At the harmonic transition-state theory on rev-vdW-DF2 level, the reaction Rh(PF3)2* → Rh(PF3)* + PF3* on Rh(100) (remark: this method missed its lab check on barriers; a ligand is bound by another atom than usual; an earlier saddle may be higher) shows a log₁₀ of the forward rate constant k$_{f}$ (s⁻¹) at 200 °C of 11.4, a log₁₀ of the forward rate constant k$_{f}$ (s⁻¹) at 300 °C of 11.6, a log₁₀ of the forward rate constant k$_{f}$ (s⁻¹) at 400 °C of 11.7 and a log10 of the backward rate constant in site⁻¹ s⁻¹ at 300 °C and unit coverages of 10.5.